## TaHfB4 (P6/mmm)
r²SCAN results
enthalpy of formation: -0.88 eV/atom

## BiCdAg (C2/m), same cell size and shape as AgZnBi
GGA-PBEsol results
remark: without LO-TO splitting
highest optical phonon frequency at Γ: 190 cm^-1

## Hf3Sn (P63/mmc)
r²SCAN results
lowest optical phonon frequency at Γ (imaginary shown as negative): 45.56 cm^-1

## Pt2Cs4S2TeSe (Cm)
GGA-PBEsol results
remark: doubtful
one-third of the trace of the high-frequency dielectric tensor: 6.426
zero-frequency electronic refractive index (directional average): 2.535

## Sn3S5Te (P31m)
rVV10 results
remark: without LO-TO splitting
highest optical phonon frequency at Γ: 293 cm^-1

## PbSnMo (Ima2)
HSE results
enthalpy of formation: 0.21 eV/atom

## BaIn2AgZn (I4mm), on the lattice of BaMg2AgZn
r2SCAN+D3(BJ)+SOC results
N(E) within ~0.2 eV of E_F: 0.477 states/eV per atom

## kotulskite (palladium monotelluride) (P63/mmc)
PET-OMat-S (machine-learned potential) results
lowest optical phonon frequency at Γ (imaginary shown as negative): 67.91 cm^-1

## GaCu2BTe4 (I-4), -1% strain applied along the [100] axis
r²SCAN results
remark: doubtful
one-third of the trace of the high-frequency dielectric tensor: 11.35
zero-frequency electronic refractive index (directional average): 3.369

## AlCa2F8 (C2/m), strained +4.5% in shear between [100] and [010]
r²SCAN results
remark: without LO-TO splitting
highest optical phonon frequency at Γ: 617 cm^-1

## Al2In2AsSb3 (Pmm2)
r²SCAN results
lowest optical phonon frequency at Γ (imaginary shown as negative): 43.65 cm^-1

## ZrYSb (I4/mmm)
HSE results
V/N: 25.2 A^3/atom